Computed values

Task: estimate the rev-vdW-DF2 result for Mg in place of one W atom 1.2 Å below the Si-terminated tetragonal WSi2(112) surface (Mg relaxes off the site) (remark: this method missed its lab check on pure metals).
Answer: E<sub>sub</sub> (Mg replacing W, solid Mg and W as references) 1.61 eV and energy of the impurity at this site relative to the same kind of site 5.1 Å deep (negative means more stable here) -0.57 eV

Task: estimate the rev-vdW-DF2 result for one silver atom incorporated on the silicon sublattice of NiSi at 0.3 Å below the Ni/Si-terminated (111) face (axes b < a < c) (remark: this method missed its lab check on pure metals).
Answer: E<sub>sub</sub> (Ag replacing Si, solid Ag and Si as references) 1.01 eV and energy of the impurity at this site relative to the same kind of site 4.9 Å deep (negative means more stable here) -0.85 eV

Q: What does r2SCAN+rVV10 on rescaled rev-vdW-DF2 geometries give for Mo in place of one Al atom 4.4 Å below the Al/Ir-terminated IrAl(110) surface (remark: the same calculation in rev-vdW-DF2 missed its lab check on pure metals)?
A: The E<sub>sub</sub> (Mo replacing Al, solid Mo and Al as references) is 3.78 eV.

Task: estimate the rev-vdW-DF2 result for the Al-terminated θ-CuAl<sub>2</sub>(001) surface with one Al atom at 2.3 Å depth replaced by Ag (remark: this method missed its lab check on pure metals).
Answer: E<sub>sub</sub> (Ag replacing Al, solid Ag and Al as references) 0.42 eV and energy of the impurity at this site relative to the same kind of site 4.7 Å deep (negative means more stable here) 0.03 eV

Task: estimate the rev-vdW-DF2 result for Pt substituting for one Ti atom at a depth of 4.2 Å in Al-terminated γ-TiAl(110) (indices of the four-atom cell) (remark: this method missed its lab check on pure metals).
Answer: E<sub>sub</sub> (Pt replacing Ti, solid Pt and Ti as references) -0.84 eV

Task: estimate the r2SCAN+rVV10 on rescaled rev-vdW-DF2 geometries result for the Mo_Rh defect 4.0 Å below the Rh(110) surface (remark: the same calculation in rev-vdW-DF2 missed its lab check on pure metals).
Answer: E<sub>sub</sub> (Mo replacing Rh, solid Mo and Rh as references) -1.13 eV and energy of the impurity at this site relative to the same kind of site 5.2 Å deep (negative means more stable here) -0.10 eV

Q: What does RPBE on rescaled rev-vdW-DF2 geometries give for the Si-terminated CoSi<sub>2</sub>(111) slab with one Ge atom substituted for Si in its uppermost atomic plane (remark: the same calculation in rev-vdW-DF2 missed its lab check on pure metals; the thin clean slab is slightly more stable with its upper planes slid)?
A: The E<sub>sub</sub> (Ge replacing Si, solid Ge and Si as references) is 0.01 eV and the energy of the impurity at this site relative to the same kind of site 6.1 Å deep (negative means more stable here) is -0.72 eV.

Q: What does r2SCAN+rVV10 on rescaled rev-vdW-DF2 geometries give for As in place of one Rh atom 3.3 Å below the Si-terminated MnP-type RhSi(011) surface (axes b < a < c) (remark: the same calculation in rev-vdW-DF2 missed its lab check on pure metals; a whole plane shifted sideways, so it may depend on the slab's size)?
A: The ΔE<sub>sub</sub> (As from AsH<sub>3</sub>(g) − 3/2 H<sub>2</sub>(g), Rh to Rh(s)) is 2.70 eV.

Task: estimate the RPBE on rescaled rev-vdW-DF2 geometries result for Zn in place of one Ir atom 0.8 Å below the Si-terminated IrSi(011) surface (axes b < a < c) (remark: the same calculation in rev-vdW-DF2 missed its lab check on pure metals).
Answer: E<sub>sub</sub> (Zn replacing Ir, solid Zn and Ir as references) 0.65 eV

Q: What does BEEF-vdW on rescaled rev-vdW-DF2 geometries give for Sb in place of one Ta atom in the top plane of the Ta(110) surface (remark: the same calculation in rev-vdW-DF2 missed its lab check on pure metals)?
A: The ΔE<sub>sub</sub> (Sb from SbH<sub>3</sub>(g) − 3/2 H<sub>2</sub>(g), Ta to Ta(s)) is -3.05 eV and the energy of the impurity at this site relative to the same kind of site 4.6 Å deep (negative means more stable here) is -1.58 eV.

Q: What does RPBE on rescaled rev-vdW-DF2 geometries give for one phosphorus atom incorporated on the scandium sublattice of Al<sub>3</sub>Sc at 4.9 Å below the Al/Sc-terminated (111) face (P relaxes off the site) (remark: the same calculation in rev-vdW-DF2 missed its lab check on pure metals)?
A: The ΔE<sub>sub</sub> (P from PH<sub>3</sub>(g) − 3/2 H<sub>2</sub>(g), Sc to Sc(s)) is 2.71 eV.

Q: What does BEEF-vdW on rescaled rev-vdW-DF2 geometries give for Si/Ti-terminated C54-TiSi<sub>2</sub>(131) with one Ti atom at 4.6 Å depth replaced by Ru (axes a < b < c) (remark: the same calculation in rev-vdW-DF2 missed its lab check on pure metals)?
A: The E<sub>sub</sub> (Ru replacing Ti, solid Ru and Ti as references) is 0.23 eV.

Task: estimate the rev-vdW-DF2 result for the Sn_Ta defect 4.2 Å beneath the Si-terminated (10-12) surface of TaSi<sub>2</sub> (remark: this method missed its lab check on pure metals; metastable, as a structure with a displaced host atom lies lower).
Answer: substitutional energy of Sn at the Ta site (reference states: crystalline α-Sn and Ta) 4.77 eV

Q: What does BEEF-vdW on rescaled rev-vdW-DF2 geometries give for the I_W defect 4.6 Å below the W(100) surface (remark: the same calculation in rev-vdW-DF2 missed its lab check on pure metals)?
A: The energy to replace one tungsten atom with iodine, referred to gaseous HI less half a molecule of H<sub>2</sub> and to solid tungsten is 5.54 eV.

Q: What does rev-vdW-DF2 give for O in place of one N atom 2.1 Å below the TiN(100) surface (remark: this method missed its lab check on pure metals; run without spin, though it may be magnetic)?
A: The substitution energy (O taken from gaseous H2O minus H2, N returned to gaseous NH3 minus 3/2 H2) is 0.33 eV.

Q: What does r2SCAN+rVV10 on rescaled rev-vdW-DF2 geometries give for O in place of one Pt atom in the top plane of the Pt(111) surface (O relaxes off the site) (remark: the same calculation in rev-vdW-DF2 missed its lab check on pure metals; metastable, as the impurity lies lower away from the site)?
A: The incorporation energy of O in place of Pt (vs. gaseous H<sub>2</sub>O less H<sub>2</sub> for O, crystalline Pt for the removed atom) is 2.15 eV and the energy of the impurity at this site relative to the same kind of site 4.6 Å deep (negative means more stable here) is -1.20 eV.